Simulation summary

intermetallic MnPd4Al [Cmmm] by r2SCAN => main component V_zz of the EFG tensor at Mn -0.31 ×10²¹ V/m², quadrupole asymmetry parameter for manganese 0.75, Mn quadrupolar coupling constant C_Q (absolute value) 2.51 MHz, highest zero-field quadrupole resonance frequency of the Mn nuclei 0.692 MHz, main component V_zz of the EFG tensor at Al -0.14 ×10²¹ V/m², quadrupole asymmetry parameter for aluminum 0.41
La4GeAsI2 [P2/m] by r2SCAN+rVV10 => main component V_zz of the EFG tensor at Ge 2.78 ×10²¹ V/m², quadrupole asymmetry parameter for germanium 0.14, Ge quadrupolar coupling constant C_Q (absolute value) 13.2 MHz, highest zero-field quadrupole resonance frequency of the Ge nuclei 2.19 MHz, main component V_zz of the EFG tensor at As 3.10 ×10²¹ V/m², quadrupole asymmetry parameter for arsenic 0.18
lanthanum yttrium telluride (LaYTe2) [R3m] by r2SCAN+rVV10 => main component V_zz of the EFG tensor at La -2.03 ×10²¹ V/m², quadrupole asymmetry parameter for lanthanum 0.00, La quadrupolar coupling constant C_Q (absolute value) 10.1 MHz, highest zero-field quadrupole resonance frequency of the La nuclei 2.17 MHz, main component V_zz of the EFG tensor at Y -1.61 ×10²¹ V/m², quadrupole asymmetry parameter for yttrium 0.00
magnesium gallium chromium oxide (MgGaCrO4) [P4122] by r2SCAN+U => main component V_zz of the EFG tensor at Mg -0.198 ×10²¹ V/m², quadrupole asymmetry parameter for magnesium 0.77, Mg quadrupolar coupling constant C_Q (absolute value) 0.954 MHz, highest zero-field quadrupole resonance frequency of the Mg nuclei 0.262 MHz, main component V_zz of the EFG tensor at Ga -2.20 ×10²¹ V/m², quadrupole asymmetry parameter for gallium 0.86
lanthanum scandium cobalt boride (LaScCo4B4) [P4/mmm] by r2SCAN => main component V_zz of the EFG tensor at La -25.7 ×10²¹ V/m², quadrupole asymmetry parameter for lanthanum 0.00, La quadrupolar coupling constant C_Q (absolute value) 128 MHz, highest zero-field quadrupole resonance frequency of the La nuclei 27.4 MHz, main component V_zz of the EFG tensor at Sc -4.71 ×10²¹ V/m², quadrupole asymmetry parameter for scandium 0.00
LaPt2As2 [I4/mmm] by r2SCAN => main component V_zz of the EFG tensor at La -0.94 ×10²¹ V/m², quadrupole asymmetry parameter for lanthanum 0.00, La quadrupolar coupling constant C_Q (absolute value) 4.69 MHz, highest zero-field quadrupole resonance frequency of the La nuclei 1.01 MHz, main component V_zz of the EFG tensor at As -7.53 ×10²¹ V/m², quadrupole asymmetry parameter for arsenic 0.00
intermetallic SrCa3Ir [C2/m] by r2SCAN => main component V_zz of the EFG tensor at Sr -4.12 ×10²¹ V/m², quadrupole asymmetry parameter for strontium 0.04, Sr quadrupolar coupling constant C_Q (absolute value) 30.4 MHz, highest zero-field quadrupole resonance frequency of the Sr nuclei 5.06 MHz
Zr5Pd [Cmmm] by r2SCAN => main component V_zz of the EFG tensor at Pd -5.44 ×10²¹ V/m², quadrupole asymmetry parameter for palladium 0.92, Pd quadrupolar coupling constant C_Q (absolute value) 86.8 MHz, highest zero-field quadrupole resonance frequency of the Pd nuclei 23.3 MHz
La3Au9In2 [Immm] by r2SCAN => main component V_zz of the EFG tensor at In -6.12 ×10²¹ V/m², quadrupole asymmetry parameter for indium 0.21, In quadrupolar coupling constant C_Q (absolute value) 114 MHz, highest zero-field quadrupole resonance frequency of the In nuclei 19.0 MHz
KZnPuBr6 [P-31c] by r2SCAN+U => main component V_zz of the EFG tensor at K -0.44 ×10²¹ V/m², quadrupole asymmetry parameter for potassium 0.14, K quadrupolar coupling constant C_Q (absolute value) 0.647 MHz, highest zero-field quadrupole resonance frequency of the K nuclei 0.325 MHz, main component V_zz of the EFG tensor at Zn -0.35 ×10²¹ V/m², quadrupole asymmetry parameter for zinc 0.52
calcium gadolinium ruthenium oxide (Ca2GdRuO6) [Pc] by r2SCAN => main component V_zz of the EFG tensor at Gd -18.3 ×10²¹ V/m², quadrupole asymmetry parameter for gadolinium 0.80, Gd quadrupolar coupling constant C_Q (absolute value) 563 MHz, highest zero-field quadrupole resonance frequency of the Gd nuclei 310 MHz, main component V_zz of the EFG tensor at Ru -2.38 ×10²¹ V/m², quadrupole asymmetry parameter for ruthenium 0.52
Ba2AsF7 [C2/c] by r2SCAN => main component V_zz of the EFG tensor at Ba 13.5 ×10²¹ V/m², quadrupole asymmetry parameter for barium 0.84, Ba quadrupolar coupling constant C_Q (absolute value) 77.0 MHz, highest zero-field quadrupole resonance frequency of the Ba nuclei 42.8 MHz, main component V_zz of the EFG tensor at As -17.1 ×10²¹ V/m², quadrupole asymmetry parameter for arsenic 0.15